First-principles data

crystal & system & functional & remark & q for all E_F within the Si band gap [e] \\
\hline
O dangling bond (backed by one Si) near the interface of SiO2 on Si(111) & a-SiO2 side of interface 1, d = 4.2 Å & HSE06 & one site in one model; shallow levels aren't counted; the defect moves or rebonds away from this site; a metastable neutral radical may be missing & 1 \\
near-interface V_O in a HfO2/SiO2/Si(110) heterostructure & 2.2 Å into the amorphous SiO2 from interface 2, the first interface of SiO2 with HfO2, at a site bonded to 1 Hf + 1 Si & HISS & one site in one model; shallow levels aren't counted & 0.00 \\